First-principles data

According to r2SCAN, Zr3GeN [Cmcm] has a SC gap of 0.031 meV, a London penetration length of 71 nm, a SC coherence length (ξ) of 1900 nm, an electronic heat capacity coefficient renormalised by electron-phonon coupling of 7.2 mJ/(K² mol of formula units), a spin-summed Fermi-level DOS of 0.45 per eV per atom and a ħΩ_p of 3.2 eV.
According to r2SCAN, SrPdCuGe2 [I-4m2] has a SC gap of 0.33 meV, a spread in the pairing gap Δ of 30 %, a London penetration length of 46 nm, a SC coherence length (ξ) of 260 nm, an electronic heat capacity coefficient renormalised by electron-phonon coupling of 9.3 mJ/(K² mol of formula units) and a spin-summed Fermi-level DOS of 0.48 per eV per atom.